DFT results

formula  symmetry  system  functional  remark  result
IrRhIn$_2$  Fm$\bar{3}$m  -  r2SCAN+SOC  -  formation enthalpy -0.32 eV/atom
Pt$_3$Al  P4/mbm  substitutional Be impurity at the Pt site (site 3 of 3), 1 in 24  HISS  doubtful: this method may have relaxed the cell to another structure than the given one  DOS near E$_F$ (about ±0.4 eV) 0.324 states/eV per atom
Cu$_8$P  I4/mmm  (100) surface plane, 7.6 Å film  r2SCAN+D3(BJ)  -  surface energy σ 2.06 J m-2
Cs2TeO2F4  C2/m  (010) surface, 9.4 Å film  HSE  -  calculated E$_g$^dir 5.054 eV
ZrRu2Sn  Fm-3m  Al substituting for Sn, 1 in 8  HSE  -  DOS near E$_F$ (about ±0.4 eV) 0.135 states/eV per atom
Sr3SiO5  P4/ncc  In substituting for Sr (6-fold site), 1 in 12  DD-RSH-CAM  -  calculated E$_{LUMO}$ − E$_{HOMO}$ 2.817 eV; net spin magnetic moment per cell 1 μB; max. atomic spin moment m$_s$ 0.186 μB
LaPtI  P$\bar{3}$m1  -  r2SCAN+D3(BJ)  -  formation enthalpy -1.57 eV/atom
Sc$_4$RhCu$_2$Ga  R$\bar{3}$m  -  r²SCAN  -  DOS near E$_F$ (about ±0.2 eV) 0.590 states/eV per atom
Cd$_3$BPO$_7$  Cm  -  HSE  -  calculated band gap 4.02 eV
HfTiSe$_2$Te$_2$  Cm  2D slab, 1 layer  r2SCAN+D3(BJ)  -  cleavage energy 0.37 J m-2
KSeO$_4$  P$\bar{1}$  -  HLE17  -  electron effective mass m* 2.58 m0
EuFe$_5$  P6/mmm  -  GGA-PBEsol  -  net spin moment 2.56 μB per atom
Ti$_4$Fe$_2$As$_3$  -  (010) thin film, about 11 Å thick ({10-10} on the underlying hexagonal axes)  GGA-PBEsol  -  work function 4.00 eV
Sn3O4  P21/c  -  LDA  -  electron effective mass m* 0.54 m0
Ti$_2$MoAl$_5$  P4/mmm  neutral Mo monovacancy, 32-atom cell  HISS  -  DOS near E$_F$ (about ±0.4 eV) 0.305 states/eV per atom
FePd$_6$Zn$_5$  C2/m  (100) surface plane, 13.0 Å film  r²SCAN  -  net spin moment 0.30 μB per atom
MoCo$_3$  I4/mmm  substitutional Fe impurity at the Co site (site 1 of 2), 16.7% Fe  r²SCAN  -  a-axis length 3.638 Å; c 7.031 Å; average distance from the dopant site to its 12 nearest neighbors 2.548 Å; per-atom volume change ΔV/V$_0$ 1.399 %
Cr$_2$HfZrN$_4$  R3m  -  MACE-MPA-0 (machine-learned potential)  -  formation enthalpy -1.07 eV/atom
ordered Hf$_{0.5}$Ti$_{0.5}$C  P4/nmm  neutral C monovacancy (next to 1 Hf and 5 Ti), 32-atom cell, from the pure elements  OFR2  doubtful: it includes the strain energy of another functional's geometry  defect formation enthalpy ΔH$_f$ 1.35 eV
Tl$_2$Se$_5$  -  (010) thin film, about 12 Å thick, with S for the outermost Se  HSE  -  ionization energy 5.14 eV
CaHf3N4  P63/mmc  Zr substituting for Hf (site 1 of 2), 5.56% Zr  HSE  -  DOS near E$_F$ (about ±0.4 eV) 0.194 states/eV per atom
TaWMo$_{14}$  P4/mmm  -  r²SCAN  -  DOS near E$_F$ (about ±0.4 eV) 0.539 states/eV per atom
TaAl$_2$  Pnma  -  r2SCAN+rVV10  -  DOS near E$_F$ (about ±0.4 eV) 0.367 states/eV per atom
Rb$_2$MgCl$_2$I$_2$  I4/mmm  (100) surface plane, 10.2 Å film  r²SCAN  -  surface energy σ 0.21 J m-2